DFT results

Zr7Co4As8 (F-43m) by r²SCAN -> magnetic moment per atom 0.00 Bohr magnetons per atom
BeHfTe (Cmcm) by r2SCAN+rVV10 -> D_calc 8.72 g/cm³, cohesive energy per atom 5.02 eV atom⁻¹, N(EF) 0.211 per eV per atom
Mg2Be6Te3Se5 (P1) by a search for surface states (r2SCAN+rVV10) (remark: may differ on a face or cut of like energy) -> theoretical band gap narrowing due to unoccupied surface states 0.21 eV, theoretical total extent of surface states into the band gap 0.21 eV
SrNiO2 (C2/c), (010) surface, no spin by r²SCAN -> ionization potential (IP) 1.94 eV